When the (110) surface of MgMnAu2 [P4/mmm] (4.5 Å film) is calculated with GGA-PBEsol, the net magnetic moment μ is 1.11 μ_B/atom.

When CuCo2As2O8 [P-1] is calculated with GGA-PBEsol, the net magnetic moment μ is 0.54 μ_B/atom.

When the (001) facet of IrCo8 [I4/mmm] (7.0 Å film) is calculated with BEEF-vdW, the net magnetic moment μ is 1.65 μ_B/atom.

When the (11-20) facet of LaRuCo2 [R3m] (8.3 Å film) is calculated with r2SCAN meta-GGA, the net magnetic moment μ is 1.04 μ_B/atom.

When NbV2S6 [Cm] is calculated with GGA-PBEsol, the net magnetic moment μ is 0.25 μ_B/atom.

When MnFe3PtNi3 [P4mm] is calculated with GGA-PBEsol, the net magnetic moment μ is 1.70 μ_B/atom.

When the (100) facet of Fe3Ni2 [Pmna] (4.0 Å film) is calculated with r2SCAN meta-GGA, the net magnetic moment μ is 2.03 μ_B/atom.

When the (001) facet of MoCo8 [I4/mmm] (5.2 Å film) is calculated with r2SCAN meta-GGA (remark: doubtful), the net magnetic moment μ is 1.39 μ_B/atom.

We ran HSEsol on KScRu2O6 [Imm2] and found that its net magnetic moment μ is 0.40 μ_B/atom.

When vanadium(IV) oxide [C2/m] is calculated with r2SCAN meta-GGA, the net magnetic moment μ is 0.33 μ_B/atom.

We ran DFT-LDA on the (100) surface of FePt4 [I4/m] (12.2 Å film) and found that its net magnetic moment μ is 0.78 μ_B/atom.

We ran HSE06 hybrid DFT on the (001) facet of MnPt6Ni5 [P2/m] (6.5 Å film) and found that its net magnetic moment μ is 1.05 μ_B/atom.

When the (100) facet of Fe7Si [I4/mmm] (3.9 Å film) is calculated with GGA-PBEsol, the net magnetic moment μ is 2.07 μ_B/atom.

We ran GGA-PBEsol on the (100) facet of YMnPdSi2 [I-4m2] (8.0 Å film) (remark: doubtful) and found that its net magnetic moment μ is 0.14 μ_B/atom.

We ran r2SCAN meta-GGA on VMnCoSi [F-43m] (remark: doubtful) and found that its net magnetic moment μ is 0.25 μ_B/atom.

When MoCo5 [P-62m] is calculated with r2SCAN+SOC (remark: doubtful), the net magnetic moment μ is 1.09 μ_B/atom.

When the (110) facet of Fe3Co3Pt2Ni2 [P4mm] (7.9 Å film) is calculated with GGA-PBEsol, the net magnetic moment μ is 1.55 μ_B/atom.

When the (100) surface of Fe8Co2Si [C2/m] (20.6 Å film) is calculated with GGA-PBEsol, the net magnetic moment μ is 1.94 μ_B/atom.

We ran r2SCAN meta-GGA on the (101) facet of GdFe2B2 [I4/mmm] (6.7 Å film) and found that its net magnetic moment μ is 2.03 μ_B/atom.

We ran OFR2 on Ag2MoBr6 [R-3] and found that its net magnetic moment μ is 0.22 μ_B/atom.

When MnRh3Ga2 [P-3m1] is calculated with GGA-PBEsol, the net magnetic moment μ is 0.73 μ_B/atom.

When the (100) facet of MoNi8 [I4/mmm] (3.7 Å film) is calculated with AM05, the net magnetic moment μ is 0.34 μ_B/atom.

We ran GGA-PBEsol on the (100) facet of GdVO3 [Pnma] (11.2 Å film) (remark: not the ground state) and found that its net magnetic moment μ is 1.79 μ_B/atom.

We ran r2SCAN+D3(BJ) on vanadium(IV) oxybromide [Immm] and found that its net magnetic moment μ is 0.25 μ_B/atom.

When the (11-20) facet of LaMnSbO6 [P312] (5.1 Å film) is calculated with HSE06 hybrid DFT, the net magnetic moment μ is 0.33 μ_B/atom.

When a 2D sheet of NiTa2F12 [P-1] (2 layers) is calculated with HSE03, the net magnetic moment μ is 0.13 μ_B/atom.

When a (110) slab of Ti2VSn (about 12 Å thick (on the ordered crystal's own axes), with Ge for the outermost Sn) is calculated with BEEF-vdW (remark: doubtful: the cells may be in different spin or electronic states, so their differences needn't come from the stated change), the net magnetic moment μ is 0.31 μ_B/atom.

We ran r2SCAN meta-GGA on Mn4Co5Cu3Al4 [P-43m] and found that its net magnetic moment μ is 1.29 μ_B/atom.

When MgMn4ZnSe6 [Amm2] is calculated with GGA-PBEsol, the net magnetic moment μ is 1.64 μ_B/atom.

We ran mBJ on ScIn2CrO6 [R3] and found that its net magnetic moment μ is 0.30 μ_B/atom.

When the (001) facet of cerium gallate [Pnma] (8.1 Å film) is calculated with optPBE-vdW, the net magnetic moment μ is 0.11 μ_B/atom.

When the (001) facet of LiGdO2 [Pnma] (7.9 Å film) is calculated with r2SCAN meta-GGA, the net magnetic moment μ is 1.75 μ_B/atom.